{"compound": "HF adsorbed on silicon-terminated IrSi(011) (lattice axes b < a < c) with a precoverage of 10.2 F per nm²", "system": "cell cross-section 1.57 nm^2", "method": "rev-vdW-DF2", "remark": "the surface itself rearranges; the layer rearranges into a lower form than its reference; an adsorbed state may be short-lived; the layer has a lower arrangement that the search missed; the search may have missed a lower arrangement of the layer; may include a further rebuilding of the surface", "r(F–H) within the adsorbate [Å]": 0.95}